DFT results

Within r2SCAN meta-GGA, FrRuF₆ [R-3m, #166] is found to have an electron occupation of the 4d subshell per ruthenium atom of 5.2, an occupied Ru 4d band centre relative to the VBM of -4.08 eV, an electron occupation of the 2p subshell per fluorine atom of 5.5 and an occupied F 2p band centre relative to the VBM of -2.77 eV.

Sc6PSe3S2 [C2/m] was studied in r2SCAN meta-GGA, where its electron occupation of the 3d subshell per scandium atom equals 1.9, its EF-referenced center of mass of the occupied Sc 3d partial DOS equals -3.33 eV, its electron occupation of the 3p subshell per phosphorus atom equals 4.0, its EF-referenced center of mass of the occupied P 3p partial DOS equals -3.90 eV, its electron occupation of the 4p subshell per selenium atom equals 4.8 and its EF-referenced center of mass of the occupied Se 4p partial DOS equals -4.76 eV.

Within r2SCAN meta-GGA, CaMg2Sn2 [I4/mmm] is found to have an electron occupation of the 5s subshell per tin atom of 1.6, an EF-referenced center of mass of the occupied Sn 5s partial DOS of -7.94 eV, an electron occupation of the 5p subshell per tin atom of 4.0 and an EF-referenced center of mass of the occupied Sn 5p partial DOS of -2.66 eV.

MnRh₂Zn [P4/mmm, #123] was studied in r2SCAN meta-GGA, where its electron occupation of the 3d subshell per manganese atom equals 5.5, its EF-referenced center of mass of the occupied Mn 3d partial DOS equals -2.75 eV, its electron occupation of the 4d subshell per rhodium atom equals 8.6, its EF-referenced center of mass of the occupied Rh 4d partial DOS equals -2.39 eV, its electron occupation of the 3d subshell per zinc atom equals 10 and its EF-referenced center of mass of the occupied Zn 3d partial DOS equals -6.90 eV.